{"compound": "RbSn2(PO4)3", "space_group": "R-3", "system": "holes", "method": "HSE06 + SOC", "remark": "The holes are so heavy that they may hop rather than move in bands, which the calculation assumes", "Seebeck coefficient (1e+18 cm⁻³ doping, 600 K) [μV/K]": 829, "Seebeck coefficient (1e+19 cm⁻³ doping, 600 K) [μV/K]": 631, "Seebeck coefficient (1e+20 cm⁻³ doping, 600 K) [μV/K]": 432, "Seebeck coefficient (1e+21 cm⁻³ doping, 600 K) [μV/K]": 232}
{"compound": "C3H8CaNO7P", "space_group": "P21", "system": "electrons", "method": "r2SCAN + SOC", "Seebeck coefficient (1e+18 cm⁻³ doping, 600 K) [μV/K]": -721, "Seebeck coefficient (1e+19 cm⁻³ doping, 600 K) [μV/K]": -522, "Seebeck coefficient (1e+20 cm⁻³ doping, 600 K) [μV/K]": -325, "Seebeck coefficient (1e+21 cm⁻³ doping, 600 K) [μV/K]": -132}